[MACE-MPA-0 (machine-learned potential)] BiPtBaO₆ (P312): cell volume per atom = 17 A^3/atom
[HSE06] ZnLuPO (R3̄m), ε_[11̄00] = -1.6%, uniaxial: calculated minimum direct energy gap = 1.708 eV
[PBEsol] GaInAu₂O₄ (Pnnm): compression modulus = 152 GPa
[r2SCAN] ZnAu₂Y₂ (Cmmm): cell volume per atom = 22 A^3/atom
[HSE06] InNaS₂ (R3̄m): calculated Eg = 2.8 eV; vs measured: band gap = 2.3 eV
[B3LYP] Al₂GaN₂P (Cm), +2.4% equibiaxial strain in (100): calculated minimum direct energy gap = 1.935 eV
[PBEsol] TiTaGe (P4/nmm): compression modulus = 180 GPa
[HSE06] antiperovskite AlLu₃C (Pm3̄m): density of electronic states g(E) within roughly 0.2 eV on either side of the Fermi level = 0.092 states/eV per atom